compound	system	method	remark	result
mercury-doped InAs (F-43m) with a dopant concentration of 2.8×10²⁰ atoms/cm³ (1.56% of the indium replaced)	periodically repeated neutral impurity, at the pure host's r2SCAN+rVV10 lattice constants, SOC not included	DFT-r2SCAN	not checked against measurements	Fermi level position below the valence band maximum of the undoped host at the same hole concentration with a jellium background 0.115 eV
heavily magnesium-doped InAlP₂ (P-4m2) with 12.5% indium-site substitution (1.4×10²¹ cm⁻³)	atomically ordered alloy, neutral dopants on a regular lattice, r2SCAN cell of the dopant-free crystal, SOC off	HSE06 on r²SCAN geometries	not checked against measurements	E_VBM − E_F 0.285 eV; height of the conduction-band minimum (CBM) above the Fermi energy 2.562 eV
InAs (space group F-43m) doped with Ca to 1.1×10²¹ cm⁻³ (6.25% substitution of In)	periodically repeated neutral impurity, at the pure host's r2SCAN+rVV10 lattice constants, SOC not included	HSE06 on r²SCAN geometries	not checked against measurements	Fermi level penetration into the valence band (rigid bands of the pure host, same hole density) 0.295 eV; Fermi-level density of states N(E_F) for the same number of holes in rigid host bands 6e+21 per eV per cm³
carbon-doped InSb (F-43m) with a dopant concentration of 4.5×10²⁰ atoms/cm³ (3.12% of the antimony replaced)	periodically repeated neutral impurity, at the pure host's r2SCAN+rVV10 lattice constants, SOC not included	TASK on r²SCAN geometries	not checked against measurements	E_VBM − E_F 0.190 eV; height of the conduction-band minimum (CBM) above the Fermi energy 0.361 eV
beryllium-doped SiGe (F-43m) with a dopant concentration of 3.7×10²⁰ atoms/cm³ (1.56% of the silicon replaced)	atomically ordered alloy, neutral dopants on a regular lattice, r2SCAN cell of the dopant-free crystal, SOC off	TASK on r²SCAN geometries	not checked against measurements	Fermi level position below the valence band maximum of the undoped host at the same hole concentration with a jellium background 0.329 eV
AlAs (F-43m) with Cd on 6.25% of the Al sites (1.4×10²¹ cm⁻³)	periodic array of neutral dopants, at the undoped r2SCAN lattice, no spin-orbit coupling	DFT-r2SCAN	not checked against measurements	Fermi level penetration into the valence band (rigid bands of the pure host, same hole density) 0.228 eV; Fermi-level density of states N(E_F) for the same number of holes in rigid host bands 9e+21 per eV per cm³
calcium-doped InAs (F-43m) with a dopant concentration of 2.8×10²⁰ atoms/cm³ (1.56% of the indium replaced)	periodically repeated neutral impurity, at the pure host's r2SCAN+rVV10 lattice constants, SOC not included	TASK on r²SCAN geometries	not checked against measurements	E_VBM − E_F 0.108 eV; height of the conduction-band minimum (CBM) above the Fermi energy 0.813 eV
2H-phase MoS₂ (P63/mmc) with 1.56% P-for-S substitution (dopant concentration 5.8×10²⁰ cm⁻³)	non-SOC calculation, bulk layered phase, ordered array of charge-neutral dopants, undoped lattice constants from r2SCAN+rVV10	LAK on r²SCAN+rVV10 geometries	not checked against measurements	Fermi level penetration into the valence band (rigid bands of the pure host, same hole density) 0.324 eV; Fermi-level density of states N(E_F) for the same number of holes in rigid host bands 2.9e+21 per eV per cm³
SiGe (F-43m) with Zn on 1.56% of the Ge sites (3.7×10²⁰ cm⁻³)	ordered alloy, periodic array of neutral dopants, at the undoped r2SCAN lattice, no spin-orbit coupling	DFT-r2SCAN	not checked against measurements	E_VBM − E_F 0.242 eV; height of the conduction-band minimum (CBM) above the Fermi energy 0.885 eV
BAs (F-43m) with Cd on 3.12% of the B sites (1.1×10²¹ cm⁻³)	periodic array of neutral dopants, at the undoped r2SCAN lattice, no spin-orbit coupling	TASK on r²SCAN geometries	not checked against measurements	Fermi level position below the valence band maximum of the undoped host at the same hole concentration with a jellium background 0.440 eV
F-43m 3C-SiC with 1.56% B occupancy of the Si site (7.6×10²⁰ cm⁻³)	periodically doped with neutral impurities, r2SCAN cell parameters from before doping, excluding SOC	HSE06 on r²SCAN geometries	not checked against measurements	Fermi level position below the valence band maximum of the undoped host at the same hole concentration with a jellium background 0.107 eV
γ-InSe (R3m) with 3.12 % of the In atoms substituted by Zn, i.e. 5.3×10²⁰ Zn per cm³	bulk layered material, dopants in the neutral charge state, periodically repeated, on the site beside 3 Se and 1 In below the midplane of its layer (along z), pristine-host r2SCAN+rVV10 cell, 3m point symmetry, without SOC	r²SCAN on r²SCAN+rVV10 geometries	not checked against measurements; another form is close in energy, and other methods may prefer it	E_VBM − E_F 0.288 eV; height of the conduction-band minimum (CBM) above the Fermi energy 1.058 eV
AlP (F-43m) with Mg on 3.12% of the Al sites (7.6×10²⁰ cm⁻³)	periodic array of neutral dopants, at the undoped r2SCAN lattice, no spin-orbit coupling	DFT-r2SCAN	not checked against measurements	E_VBM − E_F 0.107 eV; height of the conduction-band minimum (CBM) above the Fermi energy 2.006 eV
InP (F-43m) with Hg on 3.12% of the In sites (6.1×10²⁰ cm⁻³)	periodic array of neutral dopants, at the undoped r2SCAN+rVV10 lattice, no spin-orbit coupling	HSE06 on r²SCAN geometries	not checked against measurements	E_VBM − E_F 0.173 eV; height of the conduction-band minimum (CBM) above the Fermi energy 1.468 eV
GaSb (F-43m) with Be on 6.25% of the Ga sites (1.1×10²¹ cm⁻³)	periodic array of neutral dopants, at the undoped r2SCAN+rVV10 lattice, no spin-orbit coupling	DFT-r2SCAN	not checked against measurements	Fermi level position below the valence band maximum of the undoped host at the same hole concentration with a jellium background 0.385 eV
calcium-doped GaSb (F-43m) with a dopant concentration of 5.5×10²⁰ atoms/cm³ (3.12% of the gallium replaced)	supercell with periodic neutral dopants, lattice constants from r2SCAN+rVV10 for the undoped host, 3m site, no spin-orbit	TASK on r²SCAN geometries	not checked against measurements; another form is close in energy, and other methods may prefer it	E_VBM − E_F 0.220 eV; height of the conduction-band minimum (CBM) above the Fermi energy 1.104 eV
beryllium-doped InSb (F-43m) with a dopant concentration of 9.0×10²⁰ atoms/cm³ (6.25% of the indium replaced)	periodically repeated neutral impurity, at the pure host's r2SCAN+rVV10 lattice constants, SOC not included	HSE06 on r²SCAN geometries	not checked against measurements	Fermi level penetration into the valence band (rigid bands of the pure host, same hole density) 0.313 eV; Fermi-level density of states N(E_F) for the same number of holes in rigid host bands 4.7e+21 per eV per cm³
ZnTe (space group F-43m) doped with As to 1.1×10²¹ cm⁻³ (6.25% substitution of Te)	periodically repeated neutral impurity, at the pure host's r2SCAN+rVV10 lattice constants, SOC not included	HSE06 on r²SCAN geometries	not checked against measurements	Fermi level penetration into the valence band (rigid bands of the pure host, same hole density) 0.255 eV; Fermi-level density of states N(E_F) for the same number of holes in rigid host bands 6.8e+21 per eV per cm³
SiGe (F-43m) with Zn on 3.12% of the Si sites (7.3×10²⁰ cm⁻³)	ordered alloy, periodic array of neutral dopants, at the undoped r2SCAN lattice, no spin-orbit coupling	TASK on r²SCAN geometries	not checked against measurements	Fermi level penetration into the valence band (rigid bands of the pure host, same hole density) 0.501 eV; Fermi-level density of states N(E_F) for the same number of holes in rigid host bands 5e+21 per eV per cm³
ZnTe (space group F-43m) doped with Li to 1.1×10²¹ cm⁻³ (6.25% substitution of Zn)	periodically repeated neutral impurity, at the pure host's r2SCAN+rVV10 lattice constants, SOC not included	HSE06 on r²SCAN geometries	not checked against measurements	Fermi level penetration into the valence band (rigid bands of the pure host, same hole density) 0.255 eV; Fermi-level density of states N(E_F) for the same number of holes in rigid host bands 6.8e+21 per eV per cm³
zinc-doped AlP (F-43m) with a dopant concentration of 7.6×10²⁰ atoms/cm³ (3.12% of the aluminum replaced)	periodically doped with neutral impurities, r2SCAN cell parameters from before doping, excluding SOC	HSE06 on r²SCAN geometries	not checked against measurements	E_VBM − E_F 0.124 eV; height of the conduction-band minimum (CBM) above the Fermi energy 2.337 eV
ZnTe (F-43m) with Na on 3.12% of the Zn sites (5.6×10²⁰ cm⁻³)	periodic array of neutral dopants, at the undoped r2SCAN+rVV10 lattice, no spin-orbit coupling	TASK on r²SCAN geometries	not checked against measurements	Fermi level position below the valence band maximum of the undoped host at the same hole concentration with a jellium background 0.164 eV
BAs (F-43m) with Mg on 1.56% of the B sites (5.7×10²⁰ cm⁻³)	periodic array of neutral dopants, at the undoped r2SCAN lattice, no spin-orbit coupling	LAK on r²SCAN geometries	not checked against measurements	Fermi level position below the valence band maximum of the undoped host at the same hole concentration with a jellium background 0.249 eV
tin-doped InSb (F-43m) with a dopant concentration of 4.5×10²⁰ atoms/cm³ (3.12% of the antimony replaced)	periodically repeated neutral impurity, at the pure host's r2SCAN+rVV10 lattice constants, SOC not included	DFT-r2SCAN	not checked against measurements	E_VBM − E_F 0.191 eV; height of the conduction-band minimum (CBM) above the Fermi energy 0.273 eV